HSE06 gives a substitutional Zn impurity at the Si site (Zn_Si) in 4H-SiC (4H, hexagonal Si site, charge state -1, 1 unpaired electron) (remark: its small supercell probably lowers the symmetry; rough, as its electronic state depends on the k-points) a distance between Zn and its 4th closest C neighbour of 2.06 Å and a Zn–C stretching force constant for the 4th nearest C atom of 4.3 eV/Å².